Calculated properties

B2GP-PLYP-D3(BJ)//ωB97X-D3(BJ) predicts that the gas-phase dissociation Si(OH)2(OMe)2 → Si(OH)2(OMe) + OCH3 (remark: not checked against measurements) has a bond dissociation energy D_0 of 5.30 eV.

CCSD(T)//ωB97X-D3(BJ) predicts that the gas-phase dissociative electron attachment e⁻ + HfCl(OEt) → Hf(OEt) + Cl⁻ (remark: not checked against measurements; the spin-orbit correction may lower a closed shell slightly too much) has a thermochemical threshold Eth(0 K) of 1.72 eV.

r2SCAN predicts that an O atom (bonded to 2 In, 1 Ga and 1 Zn; 2.97 Å from the defect) at interstitial H (charge -1; as H on metal; nearest metals Zn at 1.7 Å, Zn at 1.8 Å, In at 3.1 Å, In at 3.4 Å and Zn at 3.7 Å) in low-density non-crystalline InGaZnO4 (mass density 5.24 g/cm³) (remark: not checked against measurements; a learned potential made the glass; the structure isn't a minimum in HSE06; usually not the lowest form at this charge; includes a lasting rearrangement of the glass; without the cell's charged background, about 0.2 eV higher per unit of positive charge; with the core hole its sign may differ) has an initial-state chemical shift of the O 1s binding energy from its mean in the defect-free film of 0.16 eV and an initial-state chemical shift of the O 1s XPS binding energy from the same atom's defect-free value of -0.11 eV.

PBEsol + a wind-force scattering model gives the Ge solute–vacancy exchange jump into a neighboring W site of W in Im-3m (2.74 Å jump with fractional vector 0.5, 0.5, 0.5) (remark: the same calculation in r2SCAN missed its lab check; its sign is often wrong in transition metals) an electromigration wind-force coefficient K, Z*_wind × ρ, with j parallel to the jump vector (negative = force in the direction of electron flow) of 43 μΩ cm.

PBEsol + transition-state theory with r2SCAN vibrations predicts that the Si(i) defect in tantalum silicide (Ta2Si) in I4/mcm (remark: the same calculation in r2SCAN missed its lab check on diffusion in compounds; a lower path may exist) has a log10 of the defect diffusivity in the basal plane in cm²/s at 300 °C of -19.1.

r2SCAN gives interstitial H at the metastable form of the coincidence interface of Si-terminated NiSi2(111) with N-terminated TiN(111) (one solute atom per 0.88 nm², matched at 7:12 surface cells, rotated by 10.9°, TiN strained by -2.8% and -2.8%) (remark: this method missed its lab check; an idealized interface, with no sites tried inside the TiN; the clean interface may be only metastable; the conductor would break within itself first; the fracture surfaces are metastable) a ΔW_sep per solute atom (Rice-Wang), solute on the TiN fracture surface, negative for embrittlement of -1.50 eV and a solute-induced change in the work of separation per unit area, with the solute left on the TiN fracture surface of -0.27 J/m².

rev-vdW-DF2//r2SCAN+rVV10 gives the reaction GeH3CH3(g) → GeH2CH3* + H* (dissociative adsorption) at neighbouring atoms of two dimers in one row (bare Si and bare Si) on clean Si(001)-(2×1) (2.36 nm² cell) (remark: not checked against measurements; other bonds change too; the product isn't quite the equation's) an energy of the product relative to the separated reactants of -1.82 eV.

rev-vdW-DF2 predicts that Ru(dmbd)(CO) adsorbed on Al-terminated RuAl(100) (dmbd: 2,3-dimethylbutadiene) has a q_ads (Bader) of -2.05 e, a ΔΦ upon adsorption (1 adsorbate per 1.07 nm²) of 0.15 eV and an upper end of the adsorbate's harmonic vibrational spectrum of 3036 cm-1.

RPBE//rev-vdW-DF2 predicts that surface-bound SiBr4 on silicon-terminated Mo3Si(110) (remark: the same calculation in rev-vdW-DF2 missed its lab check) has an Ead (negative = bound) of 0.42 eV and an E_form (ref. HBr(g), SiH4(g), H2(g)) of -2.22 eV.

r2SCAN on r2SCAN+rVV10 geometries predicts that the reaction Si-N + H2O → Si-OH + H-N of one molecule with one Si-N bond in amorphous SiBCN with 8 at.% H (Si28B24N54C8H10 model) (at one 1.74 Å bond picked as typical, with the attacked Si bonded to 4 N, and the leaving N to 1 B and 2 Si at angles of 116° and 121° to the bond) (remark: not checked against measurements; the glass is a bond-switching model; other bonds change too; this glass's gap and easiest reactions may be those of defects) has an E(pre-reaction complex) − E(empty glass) − E(free molecule) of 0.36 eV.

r2SCAN predicts that the Si(Ni) defect in MnP-type NiSi (remark: not checked against measurements) has an Ω_rel of 5.7 Å^3, a biaxial strain coefficient of the formation energy, (001) plane, tensile strain positive of -107 meV/% and a strain derivative of the defect formation energy under uniaxial tension along [100] of 32 meV/%.

HSE06 on r2SCAN+rVV10 geometries predicts that Sc-substituted m-phase Hf0.5Zr0.5O2 (P21/c) with a Sc cation fraction of 6.25% and a compensating O-vacancy fraction of 1.56% (clamped to the polar phase's (001) plane at +3% biaxial strain, in its own lowest orientation, one quasi-random Hf15Zr15Sc2O63 cell) (remark: not checked against measurements) has a film energy relative to the polar orthorhombic phase (Pca2_1) film of -125.9 meV per formula unit.

r2SCAN with HSE06 band edges gives tantalum-site vanadium in B-O5Ta2 in C2/c (remark: such peaks were too low in GaN; this method missed its lab check on levels) a vertical emission energy for radiative hole capture by the -1 state of 1.99 eV.

r2SCAN+rVV10 gives initially clean cubic TaN(100) after adsorption of 20.8 O atoms per nm² (0.77 nm² cell) (remark: a rebuilt layer, which a real surface needn't reach; r2SCAN+rVV10's magnetism here may be an artefact; the slab may be too thin; the starting surface has a lower form) a pre-modification mean Bader charge, lifted surface Ta bonded to 1 added O of 1.65 e, a mean Bader charge after the modification, lifted surface Ta bonded to 1 O of the added atoms of 2.53 e, a mean intact Ta–N back-bond length prior to modification for a raised surface Ta atom that binds 1 added O of 2.232 Å and a mean interatomic distance r(Ta–N) in the modified structure for intact back bonds of outward-displaced surface Ta coordinated by 1 added O of 2.157 Å.

rev-vdW-DF2 predicts that C36 TaZn2 in P63/mmc (remark: not checked against measurements) has a Gibbs energy of formation, harmonic approximation, 200 °C of -0.045 eV per atom, a Gibbs energy of formation, harmonic approximation, 300 °C of -0.037 eV per atom and a Gibbs energy of formation, harmonic approximation, 400 °C of -0.028 eV per atom.

r2SCAN+rVV10 gives interstitial Zn in α-SnO in P4/nmm a zinc Bader net charge at a total defect charge of +2 of 0.22 e.

DD-RSH-CAM predicts that the W(i) defect in indium phosphide (InP) (remark: a lower state may be missing; a charge may not be stable; a further charge may be stable; this method missed its lab check) has a most positive stable charge state of 4 e.

r2SCAN on HSE06 geometries predicts that a N(i)-O(i) pair in 4H-CSi (4H polytype, charge +2, spin 1/2, about Cs symmetry, nucleus: O with 1 C at 1.43 Å and 2 Si at 1.71 to 1.74 Å, part of the defect, 2.11 Å from the atom with the most spin) (remark: in a test radical the isotropic part was over 25% off the all-electron value) has an isotropic ¹⁷O hyperfine constant A_iso of -1.60 MHz and an anisotropic part b of the ¹⁷O hyperfine interaction (A∥ = a_iso + 2b) of -2.58 MHz.

rev-vdW-DF2 predicts that an ordered monolayer of the thiol C11H22S (R-SH → RS* + ½ H2, R = undec-10-enyl) on adsorbate-free Mo(110) surface (3.58 molecules per nm², 1 per cell) has a number of gauche defects in the tails of 0 per cell, a ⟨N_bonds⟩ (molecule–surface) of 3 per molecule and a mean bond length between adsorbate S and surface Mo of 2.47 Å.

rev-vdW-DF2 predicts that the reaction cyclo[CH2CH2CH2CHCHCH]* → chd* + H* on Ir(111) (chd: 1,3-cyclohexadiene) has a d(C–H) at the transition state for the bond being cleaved of 1.48 Å, a modulus of the imaginary harmonic frequency of the transition structure on a rigid slab of 683 cm-1, a net atomic Bader charges summed over the adsorbate in the transition state of 0.02 e and a ZPE difference between transition state and initial state of -0.10 eV.

transition-state theory on rev-vdW-DF2//r2SCAN+rVV10 predicts that the reaction O-H* + HfI4 → O-HfI3* + HI at a full inhibitor layer of butylphosphonic acid (bound by BuPO3H2 + OH* → PC4H10O3* + H2O; 3.4 per nm²) on amorphous SiO2 with 4.1 OH per nm² (1.45 nm² cell, gas at 10 Pa) (remark: not checked against measurements; an unconfirmed saddle; one patch of a glass that a learned potential made; the separated products may be too high; the slab has a lower form; with estimated vibrations) has a log₁₀ of the net reaction rate per surface site (s⁻¹) at 150 °C, side reactions ignored of -17.4, a log₁₀ of the net reaction rate per surface site (s⁻¹) at 250 °C, side reactions ignored of -13.8 and a log₁₀ of the net reaction rate per surface site (s⁻¹) at 350 °C, side reactions ignored of -11.7.

LDA gives Lu-doped wurtzite AlN with Lu on 25% of cation sites (stress-free, one quasi-random Al36Lu12N48 cell, uniform polarization reversal through the layered hexagonal structure) (remark: the same calculation in r2SCAN+rVV10 missed its lab check; real films switch at far lower fields) an intrinsic switching field from the maximum slope of the energy path, forward of 19.5 MV/cm and an intrinsic coercive field for backward switching, from the steepest slope of the energy path of 18.2 MV/cm.

r2SCAN+rVV10 predicts that CoCp(CO)2 adsorbed on bare Ti(0001) (coverage 0.84 per nm², intact) (remark: partly dissociated, with a bond stretched by over 18%; may include a change of the slab's magnetic state; the slab's magnetism is unchecked; the slab's magnetism is probably much exaggerated) has an E_def,surf of 1.01 eV, an E_def(adsorbate) of 10.24 eV, an adsorbate-surface interaction energy relative to the deformed fragments of -18.97 eV and an adsorption energy contribution from nonlocal vdW correlation of -0.84 eV.

transition-state theory on r2SCAN-D4//PBE0-D3(BJ) predicts that the gas-phase reaction Al(tBu)Cl2 → AlHCl2 + Me2C=CH2 (remark: not checked against measurements) has a log10 of the HPL rate constant k∞ in s⁻¹ at 200 °C of -2.8, a log10 of the HPL rate constant k∞ in s⁻¹ at 300 °C of -0.2 and a log10 of the HPL rate constant k∞ in s⁻¹ at 400 °C of 1.7.

CCSD(T)//PBE0-D3(BJ) gives the gas-phase reaction Lu(OMe)3 → LuH(OMe)2 + HCHO (remark: not checked against measurements; the saddle lies below the separated products) an enthalpy of activation, ΔH‡, at T = 298 K for one step of 164.4 kJ mol⁻¹.

PBEsol (partly with r2SCAN force constants) + T-matrix and Boltzmann transport gives the P(Be) defect in wurtzite BeO (charge +3, no free-carrier scattering, 1e20 defects/cm³, averaged over directions) (remark: the same calculation in r2SCAN missed its lab check on dopants that give free carriers; from a small supercell, whose images affect the defect strongly; the force constants are rough) a κL (300 K, defect mass perturbation only) of 232 W/mK.

HSE06 gives HfO2:Si (P21/c monoclinic, Si on 6.25% of cation sites) with the dopants filling neighbouring cation layers in turn, the layers normal to the b axis of the polar phase (stress-free, Hf30Si2O64 cell) (remark: not checked against measurements) a calculated E_gap (counting any defect levels) of 5.83 eV.

r2SCAN predicts that the γ-line for a rigid shift of 1/6[11-2] on the (111) plane of indium arsenide (InAs) in F-43m (in the glide set, with 10×10²⁰ free holes per cm³) has a magnitude of the slip vector of 2.494 Å.

PBEsol gives amorphous Hf2Si (a-Hf2Si) (melt-quenched) (remark: not fully relaxed; a learned potential made the glass) a typical Si–Si nearest-neighbor distance of 2.83 Å, a typical distance from Si to its nearest Hf neighbor of 2.63 Å and a typical Hf–Hf nearest-neighbor distance of 2.95 Å.

r2SCAN predicts that an O atom (bonded to 2 In and 2 Zn; 3.74 Å from the defect) at interstitial H (charge -1; as a hydroxyl; nearest metals In at 2.6 Å, In at 2.7 Å, In at 2.7 Å, Zn at 2.9 Å and Zn at 3.1 Å) in amorphous indium-zinc oxide (1:1 In:Zn) (remark: not checked against measurements; a learned potential made the glass; metals trap two of the electrons, and in HSE06 such forms are almost never as stable as charge +1; includes a lasting rearrangement of the glass; without the cell's charged background, about 0.2 eV higher per unit of positive charge; with the core hole its sign may differ) has an initial-state chemical shift of the O 1s binding energy from its mean in the defect-free film of 0.50 eV and an initial-state chemical shift of the O 1s XPS binding energy from the same atom's defect-free value of 0.16 eV.

PBEsol + Landauer transport predicts that Cu at the Σ5 (210)[001] symmetric tilt grain boundary of Rh (fcc) (substituting for Rh, 6.19 solute atoms per nm²) (remark: the same calculation in r2SCAN missed its lab check on pure metals' clean boundaries; may not be converged) has a solute-induced increase in specific grain boundary resistance of 0.255 fΩ m², a resistance–area product (RA) of 0.572 fΩ m², an average reflection probability R of 57.3 % and a Landauer conductance divided by cross-sectional area of 1.001 ×10¹⁵ S/m².

DD-r2SCAN gives a Vac(Ca)-Vac(F) pair in cubic CaF2 (in its lowest form at each charge) (remark: not checked against measurements) a relaxation volume of the defect with charge -1, electron chemical potential at the VBM of 9.9 Å^3, a relaxation volume ΔV_rel of the -1 charge state, Fermi energy at the conduction band edge of -1.5 Å^3, a strain derivative of the defect formation energy, dE_f/dε, for biaxial tension in the (001) plane, q = -1, EF at the VBM of -84 meV/%, a strain sensitivity of the defect formation energy under [110] uniaxial tensile stress, signed minimum over orientations (q = -1, Fermi level at VBM) of -33 meV/% and a max ∂E_form/∂ε for [110] uniaxial stress, tension positive, maximum taken over orientations, charge state q = -1, εF = VBM of -13 meV/%.